Computed values

TlRhS2 [R3m] by PBEsol → G_VRH 24.86 GPa, Hill Young's modulus E_H 66.71 GPa, second-order elastic constant C11 125.3 GPa, second-order elastic constant C12 57.90 GPa, second-order elastic constant C13 49.00 GPa, second-order elastic constant C33 85.65 GPa
Mg4Hg3Se3Te4 [R3m, No. 160] by PET-OMAD-S (machine-learned potential) → G_VRH 10.78 GPa, Hill Young's modulus E_H 29.70 GPa, second-order elastic constant C11 60.09 GPa, second-order elastic constant C12 34.36 GPa, second-order elastic constant C13 28.30 GPa, second-order elastic constant C33 60.31 GPa
Ba4Al6O12Te [I-43m, No. 217] by MACE-MPA-0 (machine-learned potential) → G_VRH 39.54 GPa, Hill Young's modulus E_H 102.2 GPa, second-order elastic constant C11 121.7 GPa, second-order elastic constant C12 62.23 GPa, second-order elastic constant C44 47.86 GPa, ν_H 0.292
Hg4P6N12S [I-43m, No. 217] by PET-OMat-S (machine-learned potential) → G_VRH 66.10 GPa, Hill Young's modulus E_H 172.8 GPa, second-order elastic constant C11 224.5 GPa, second-order elastic constant C12 111.1 GPa, second-order elastic constant C44 73.22 GPa, ν_H 0.307